DFT results

1. intermetallic ZrTa3Nb4 (P4/mmm, tetragonal): PET-OMat-S (machine-learned potential) C44 11.25 GPa, ν_H 0.450, longitudinal acoustic velocity (polycrystalline average) 3.995 km s⁻¹, transverse wave speed c_T in a polycrystalline solid 1.210 km s⁻¹, elastic Debye temperature θ_D 154.6 K
2. Be2CuAlS4 (beryllium copper aluminum sulfide) (I-42m, tetragonal): PET-MAD-S 1.6 (machine-learned potential) C44 64.89 GPa, ν_H 0.273, longitudinal acoustic velocity (polycrystalline average) 7.107 km s⁻¹, transverse wave speed c_T in a polycrystalline solid 3.974 km s⁻¹, elastic Debye temperature θ_D 518.6 K
3. B5N4P (I-4, tetragonal): PET-OMAD-S (machine-learned potential) C44 333.8 GPa, ν_H 0.136, estimated Vickers hardness (empirical correlation) 42.28 GPa, longitudinal acoustic velocity (polycrystalline average) 14.04 km s⁻¹, transverse wave speed c_T in a polycrystalline solid 9.118 km s⁻¹, elastic Debye temperature θ_D 1560 K
4. intermetallic MgAuIn (F-43m, cubic): LDA C44 24.31 GPa, ν_H 0.370, longitudinal acoustic velocity (polycrystalline average) 3.589 km s⁻¹, transverse wave speed c_T in a polycrystalline solid 1.631 km s⁻¹, elastic Debye temperature θ_D 197.3 K
5. intermetallic NiCu3Al2 (P-3m1, trigonal): PET-OMat-S (machine-learned potential) C44 51.00 GPa, ν_H 0.331, longitudinal acoustic velocity (polycrystalline average) 5.444 km s⁻¹, transverse wave speed c_T in a polycrystalline solid 2.738 km s⁻¹, elastic Debye temperature θ_D 391.3 K
6. YAlIn2N4 (yttrium aluminum indium nitride) (P-42m, tetragonal): PET-OMat-S (machine-learned potential) C44 66.99 GPa, ν_H 0.327, longitudinal acoustic velocity (polycrystalline average) 5.950 km s⁻¹, transverse wave speed c_T in a polycrystalline solid 3.017 km s⁻¹, elastic Debye temperature θ_D 407.4 K
7. Cs2LiInCl6 (cesium lithium indium chloride) (P-3m1, trigonal): PET-OMat-S (machine-learned potential) C44 1.25 GPa, ν_H 0.327
8. Ni2GeSb (P-6m2, hexagonal): PET-OMat-S (machine-learned potential) C44 63.75 GPa, ν_H 0.343, longitudinal acoustic velocity (polycrystalline average) 4.701 km s⁻¹, transverse wave speed c_T in a polycrystalline solid 2.296 km s⁻¹, elastic Debye temperature θ_D 305.9 K
9. intermetallic HfRhCuAl (F-43m, cubic): HSE06 C44 49.27 GPa, ν_H 0.388, longitudinal acoustic velocity (polycrystalline average) 4.678 km s⁻¹, transverse wave speed c_T in a polycrystalline solid 2.004 km s⁻¹, elastic Debye temperature θ_D 272.0 K
10. Hf2NbSi (hafnium niobium silicide) (P4/mmm, tetragonal): PET-OMAD-S (machine-learned potential) C44 58.28 GPa, ν_H 0.344, longitudinal acoustic velocity (polycrystalline average) 4.163 km s⁻¹, transverse wave speed c_T in a polycrystalline solid 2.033 km s⁻¹, elastic Debye temperature θ_D 258.6 K
11. Sc3PdGa3Ge2 (scandium palladium gallium germanide) (P-62m, hexagonal): SevenNet-0 (machine-learned potential) C44 27.83 GPa, ν_H 0.383, longitudinal acoustic velocity (polycrystalline average) 4.398 km s⁻¹, transverse wave speed c_T in a polycrystalline solid 1.914 km s⁻¹, elastic Debye temperature θ_D 247.2 K
12. CoNiW2As4 (cobalt nickel tungsten arsenide) (P-3m1, trigonal): SevenNet-l3i5 (machine-learned potential) C44 103.1 GPa, ν_H 0.373, longitudinal acoustic velocity (polycrystalline average) 4.407 km s⁻¹, transverse wave speed c_T in a polycrystalline solid 1.986 km s⁻¹, elastic Debye temperature θ_D 268.8 K
13. MgHg2BeTe4 (magnesium mercury beryllium telluride) (P-4m2, tetragonal): PET-OMat-S (machine-learned potential) C44 21.31 GPa, ν_H 0.315, longitudinal acoustic velocity (polycrystalline average) 3.151 km s⁻¹, transverse wave speed c_T in a polycrystalline solid 1.639 km s⁻¹, elastic Debye temperature θ_D 171.5 K
14. intermetallic YPd3Ga4 (P4/mmm, tetragonal): PET-OMat-S (machine-learned potential) C44 21.39 GPa, ν_H 0.442
15. ordered Mg0.2Cd0.8S0.4Te0.6 (R3m, rhombohedral): MACE-MPA-0 (machine-learned potential) C44 11.56 GPa, ν_H 0.343, longitudinal acoustic velocity (polycrystalline average) 3.472 km s⁻¹, transverse wave speed c_T in a polycrystalline solid 1.696 km s⁻¹, elastic Debye temperature θ_D 178.6 K
16. ZrTiGe (I4/mmm): SevenNet-l3i5 (machine-learned potential) C44 48.41 GPa, ν_H 0.332